MoOCl3 adsorbed on Si-terminated hexagonal MoSi2(10-11); RPBE//rev-vdW-DF2 (remark: the same calculation in rev-vdW-DF2 missed its lab check; some starts fell apart, so it may be short-lived); chemisorption or physisorption energy (negative if bound): -1.33 eV; formation energy relative to Mo(s), HCl(g), H2O(g) and H2(g): -1.98 eV
InGaZnO4 with an amorphous structure, Ga atom (bonded to 5 O; to 4 O without the defect; 2.49 Å from the defect) at interstitial H (charge -1; as a hydroxyl; nearest metals Ga at 2.2 Å, Ga at 2.5 Å, Ga at 2.7 Å, Zn at 2.8 Å and In at 3.0 Å); HSE06 on r2SCAN geometries (remark: such values missed their lab check; a learned potential made the glass; metals trap two of the electrons, and in HSE06 such forms are almost never as stable as charge +1; includes a lasting rearrangement of the glass; the sign means little, as η is near 1); ⁷¹Ga NMR quadrupolar coupling parameter C_Q: 19.2 MHz
aqueous Si-O scission with F⁻ as the etching species (Si(OSiH3)2(OH)-OH cluster for SiO2), 3 further explicit waters, etchant at 1 mol/L, an alternative to the lowest path found, associative path; ωB97M-V/C-PCM//B3LYP-D4 (remark: this method missed its lab check); activation free energy at 25 °C (largest rise from the reactants or any earlier minimum): 81.7 kJ/mol
gas-phase reaction PH3 → PH2 + H; a collision-limit estimate on r2SCAN-D4//PBE0-D3(BJ) (remark: not checked against measurements); common logarithm of an upper bound on the high-pressure-limit rate constant in s⁻¹ at 200 °C: -19.9; common logarithm of an upper bound on the high-pressure-limit rate constant in s⁻¹ at 300 °C: -13.5; common logarithm of an upper bound on the high-pressure-limit rate constant in s⁻¹ at 400 °C: -9.0